compound, space group, system, theory, remark, formation energy [eV]
tetragonal Al3Zr12Sc, "P4/mmm, tetragonal", "neutral V(Al) center (site 2 of 2), relative to the pure elements, supercell of 32 atoms", PET-OMat-S (machine-learned potential), -, 3.16
tetragonal Pt2CaGeSi, "P4/nmm, tetragonal", "neutral Pt(Si) center, relative to the pure elements, supercell of 30 atoms", PET-MAD-S 1.6 (machine-learned potential), -, 1.35
TiTa2NbCo8, Pmm2, "neutral Co vacancy (site 3 of 4), 24-atom cell, from the pure elements", DFT-r2SCAN, doubtful, 2.19
Mg3Zn3S5Se, Cm, "neutral Zn vacancy (site 1 of 2), 36-atom cell, from the pure elements", DFT-PBEsol, -, 4.24
Ga3Al2N2P3, I-4m2, "neutral N-on-P antisite (next to 4 Ga), 50-atom cell, from the pure elements", r2SCAN+D4, -, -0.20
hexagonal Pb3La5Se, "P63/mcm, hexagonal", "neutral Se(Pb) center, relative to the pure elements, supercell of 36 atoms", PET-OMAD-S (machine-learned potential), -, -1.89
monoclinic VKS2O8, "C2/m, monoclinic", "neutral Vac(O) center (site 3 of 3), relative to the pure elements, supercell of 36 atoms", DFT-HSE06, doubtful: it includes the strain energy of another functional's geometry, 3.30
Mg3CdZn3O7, Cm, "neutral Cd-on-Mg antisite (site 1 of 3), 28-atom cell, from the pure elements", DFT (LDA), doubtful: it includes the strain energy of another functional's geometry, 3.37
cubic GaFe2Ru, "F-43m, cubic", "neutral V(Ru) center, relative to the pure elements, supercell of 32 atoms", DFT-PBEsol, -, 0.84
Ga3Al3N5As, P3m1, "neutral Al vacancy (site 3 of 3), 48-atom cell, from the pure elements", DFT-HSE06, doubtful: it includes the strain energy of another functional's geometry, -1.38
tetragonal SnIr2Ti2, "P4/mbm, tetragonal", "neutral V(Sn) center, relative to the pure elements, supercell of 30 atoms", PET-MAD-S 1.6 (machine-learned potential), -, 2.25
tetragonal RuCaO4, "I41, tetragonal", "neutral V(Ca) center, relative to the pure elements, supercell of 24 atoms", DFT-r2SCAN, -, 8.00
Ti2N2O, P1, "neutral O vacancy (site 1 of 3), 30-atom cell, from the pure elements", DFT-HSE06, doubtful: it includes the strain energy of another functional's geometry, 4.63
tetragonal AgPd12Y3, "P4/mmm, tetragonal", "neutral V(Y) center (site 1 of 2), relative to the pure elements, supercell of 32 atoms", DFT-HSE06, doubtful: it includes the strain energy of another functional's geometry, 5.78
monoclinic TiGeO4, "Cm, monoclinic", "neutral V(O) center (site 5 of 8), relative to the pure elements, supercell of 36 atoms", DFT-r2SCAN, -, 5.24
tetragonal Ti2SiAs3, "P-4m2, tetragonal", "neutral V(Si) center, relative to the pure elements, supercell of 24 atoms", r2SCAN-L, doubtful: it includes the strain energy of another functional's geometry, -0.52